Calculated properties

Calculations on anti-site disordering in Co2Si (dicobalt silicide) [Pnma] (Bragg–Williams order parameter 0.74, with 1 for perfect order and 0 for complete disorder, initialized ferromagnetically) with DFT (PBEsol) yield a minimum Si–Si nearest-neighbor distance of 2.35 Å, a shortest Si–Co distance of 2.18 Å and a minimum Co–Co nearest-neighbor distance of 2.25 Å.